LaCu2In (Fm-3m) / r2SCAN / density of states within about 0.4 eV of the Fermi level 0.383 states/eV per atom
tungsten titanium selenide WTiSe4 (P-6m2, No. 187), Sc(W), 1 out of 4 / GFN1-xTB (tight binding) (remark: doubtful: it relaxed to a cell whose proportions differ from the given one's by over 8%) / density of states within about 0.4 eV of the Fermi level 0.891 states/eV per atom
TaMoS2Se2 (P-6m2, No. 187), As(S), 1 out of 8 / r2SCAN+D3(BJ) / density of states within about 0.4 eV of the Fermi level 0.364 states/eV per atom
titanium niobium germanide TiNbGe2 (Amm2, No. 38) / LDA / density of states within about 0.4 eV of the Fermi level 0.619 states/eV per atom